First-principles data

[optB88-vdW//rev-vdW-DF2] Rh(PF3)4* → Rh(PF3)3* + PF3* on Si-terminated RhSi(011) (MnP-type, b < a < c) (remark: the same calculation in rev-vdW-DF2 missed its lab check; no saddle, as the path falls straight to the products): maximum energy along the proposed reaction path, relative to the adsorbed reactant = 0.08 eV
[optB88-vdW//rev-vdW-DF2] the reaction IrCl2* + H* → IrCl* + HCl* on Si-terminated IrSi(011) (axes b < a < c) (remark: the same calculation in rev-vdW-DF2 missed its lab check): activation energy relative to the separately adsorbed reactants = 1.07 eV
[r²SCAN+rVV10] antipolar orthorhombic (Pbca) ZrO2 with uncompensated vacancies on 4.69% of the O sites, stress-free, Zr32O61 cell: Q_Bader(Zr), mean = 2.57 e, Q_Bader(O), mean = -1.35 e
[r²SCAN+rVV10] clean TiN (100) facet, reaction Ru(tmm)(CO)3 → Ru(tmm)(CO)2* + CO* (Ru(tmm)(CO)3 = tricarbonyl(trimethylenemethane)ruthenium) at a full inhibitor layer of pyridine (bound by pyridine → C5H4N* + ½ H2; 4.5 per nm²), 1.78 nm² cell (remark: not checked against measurements): E(adsorbed products) − E(separated reactants) = 1.05 eV